DFT results

| crystal | symmetry | system | theory | result |
|---|---|---|---|---|
| Ag2InGaTe4 | I-4 | at 2 GPa | hybrid DFT (HSE06) | unit cell dimension a 6.363 Å; c lattice constant 12.32 Å; theoretical density 6.064 g cm⁻³; mean NN distance 2.670 Å; shortest Ga–neighbor distance in the first coordination shell 2.613 Å; longest Ga bond length in the first coordination shell 2.613 Å |
| Sn2HfSiO6 | R3 | - | r2SCAN+rVV10 | unit cell dimension a 5.065 Å; c lattice constant 20.41 Å; theoretical density 5.933 g cm⁻³; mean NN distance 1.896 Å; shortest Sn–neighbor distance in the first coordination shell 2.142 Å; longest Sn bond length in the first coordination shell 2.147 Å |